Computed values

low-density amorphous InGaZnO4 (4.75 g/cm³), Ga atom (neighbours O at 1.81, 1.82 and 1.87 Å; nearest metal In at 2.81 Å; 1.85 Å from the defect) with the most spin in its sphere at an O vacancy (charge +1; the missing O was bonded to 2 In and 1 Ga; nearest metals Ga at 1.8 Å, In at 2.1 Å, Zn at 3.3 Å, In at 3.5 Å and In at 3.7 Å) / LAK on r2SCAN geometries (remark: a learned potential made the glass; this form is never the stable one in HSE06) / net s spin on the atom (in its PAW sphere): 0.053 electrons / net p spin on the atom (in its PAW sphere): 0.074 electrons / net d spin on the atom (in its PAW sphere): 0.012 electrons